With PBEsol, we obtain for substitutional Sn on the Si site (Sn_Si) in Sc₃SiC (space group Pm-3m) (1 of 7 replaced) a D(E) averaged from about 0.4 eV below to about 0.4 eV above E_F of 0.431 states/eV per atom.

With PBEsol, we obtain for substitutional Mn on the In site (Mn_In) in β-W-type Nb₃In (1 of 8 replaced) a D(E) averaged from about 0.4 eV below to about 0.4 eV above E_F of 1.176 states/eV per atom.

With PBEsol, we obtain for MgYO₄ (space group Cm) a volume per atom of 11.7 Å³/atom.

With PBEsol, we obtain for a (0 1 0) slab of La₂FeGe₄ (space group Amm2) (8.7 Å thick film) a net magnetic moment μ of 0.11 μ_B/atom.

With HSE06, we obtain for the (100) surface of Na2InGaSe4 (space group I-4) (10.1 Å film) a theoretical min. direct gap of 2.509 eV.

Calculations on a (0 0 1) slab of Sn₅As₄P (space group I4/mmm) (14.2 Å thick film) with PBEsol (remark: doubtful) yield a D(E) averaged from about 0.2 eV below to about 0.2 eV above E_F of 0.407 states/eV per atom.

With HSEsol, we obtain for a (10-10) slab of Y₃FeAl₃Sn₂ (space group P-62m) (18.6 Å thick film) a WF of 3.36 eV.

Calculations on a (1 0 0) slab of SrCa₂Zn₂ (space group Cmmm) (8.8 Å thick film) with r2SCAN yield an average nearest-neighbor distance of 2.907 angstrom, a film thickness (nucleus to nucleus) of 7.189 angstrom and a minimum atomic pair distance r_min of 2.543 angstrom.

Calculations on a neutral Zn vacancy in HfIr2Zn (space group Fm-3m) (32-atom cell) with mBEEF (remark: doubtful) yield a D(E) averaged from about 0.4 eV below to about 0.4 eV above E_F of 0.269 states/eV per atom.

Calculations on a (11-20) slab of TiCo₂Al₂ (space group R3m) (4.1 Å thick film) with r2SCAN (remark: doubtful: the cells may differ in a second way, such as a distortion that only some of them made, so their differences needn't come from the stated change) yield a D(E) averaged from about 0.2 eV below to about 0.2 eV above E_F of 0.839 states/eV per atom, a spin polarization ratio near the Fermi energy of -18.43 % and a maximum site-projected spin moment of 1.665 Bohr magnetons.

With SevenNet-l3i5+D3(BJ) (machine-learned potential), we obtain for RbNa₂Au₃Bi₂ (space group R-3m) a Voigt–Reuss–Hill shear modulus of 11.82 GPa, a modulus of elasticity (Hill average) of 31.39 GPa, a C11 of 55.30 GPa, a C12 of 37.12 GPa, a C13 of 21.80 GPa and a C33 of 28.85 GPa.

With r2SCAN, we obtain for the (311) surface of MoCr (space group Fd-3m) (5.4 Å film) a WF of 4.03 eV.

Calculations on the (010) surface of Hf2NbVN4 (space group Cm) (4.7 Å film) with PBEsol yield a WF of 3.74 eV.

With vdW-DF2, we obtain for substitutional Cl on the Se site (Cl_Se) in Cd₂Hg₂S₃Se (space group Pm) (1 of 4 replaced) a substitutional energy of -0.85 eV.

Calculations on LiYW₂O₈ (space group P2/c) with AK13 yield a theoretical widest DOS gap near the Fermi level E_F of 4.100 eV and a theoretical energy gap between occupied and unoccupied states of 4.100 eV.

Calculations on the (10-10) surface of Ba2PdSn6 (space group P-3m1) (17.8 Å film) with r2SCAN+SOC yield a surface energy γ of 0.37 J/m^2.

With r2SCAN, we obtain for a (0 1 0) slab of Sc₂WBiO₈ (space group Cmmm) (3.4 Å thick film) a D(E) averaged from about 0.2 eV below to about 0.2 eV above E_F of 0.079 states/eV per atom.

With r2SCAN+rVV10, we obtain for TlCdCrCl6 (space group P312) a theoretical widest DOS gap near the Fermi level E_F of 2.460 eV and a theoretical energy gap between occupied and unoccupied states of 2.460 eV.

With r2SCAN+D3(BJ)-ATM, we obtain for Mg2TiAu3 (space group P4/mmm) a net magnetic moment μ of 0.19 μ_B/atom.

Calculations on Ti substituting for Cr (8-fold site) in Cr5BSi3 (space group P63/mcm) (1 in 20) with PBEsol (remark: doubtful) yield a net spin magnetization integrated over the cell of 6.264 Bohr magnetons.

Calculations on substitutional Cu on the Cd site (Cu_Cd) (site 1 of 3) in Mg₂Cd₃ZnS₆ (space group P3m1) (1 of 12 replaced) with r2SCAN+rVV10 (remark: doubtful: the moment doesn't fit the electron count, so bands are partly filled on this k-mesh) yield a net spin magnetization integrated over the cell of 0.826 Bohr magnetons and a maximum site-projected spin moment of 0.360 Bohr magnetons.

Calculations on a nanosheet of HgVO₃ (space group P-1) (layer number N = 1) with HSE06+D3(BJ) yield a conduction-band effective mass of 1.18 m_0.

With r2SCAN, we obtain for RbBeF₃ (space group P2₁2₁2₁) a heat of formation of -3.38 eV per atom.

Calculations on a neutral Rh monovacancy (V_Rh) (site 2 of 3) in Sr₃Rh₈B₆ (space group Fmmm) (pure-element reservoirs, 34-atom supercell) with r2SCAN yield a formation enthalpy of 2.93 eV.